{"formula": "WC-type WC (33-61) twin boundary", "xc": "DFT-r2SCAN", "distance from the center of the largest interstitial hole to the nearest nucleus [angstrom]": 2.07}